DFT results

MgCoMnF₆ [No. 35] / r2SCAN+U / largest site-resolved magnetic moment 4.23 Bohr magnetons / μ_0M 0.00 T / E(lowest non-FM order) − E(FM) -13 meV per magnetic atom
SrNi2(PO4)2·2H2O [C2/m] / r2SCAN+U / transport spin polarization for the optimal current direction 0.0 % / max. AM spin splitting 0.00 eV / average altermagnetic spin splitting 0.000 eV / energy gain of the most stable altermagnetic configuration over the lowest non-altermagnetic one -4.8 meV per magnetic atom
Na₆Si₂O₆(O₂) [No. 1], compare: mixture / LDA against the same mixture / LDA decomposition energy (compound minus competing-phase mixture) 73 meV atom⁻¹
LiPd₃NbTe₄ [No. 215] / GGA-PBE / enthalpy of formation -0.43 eV/atom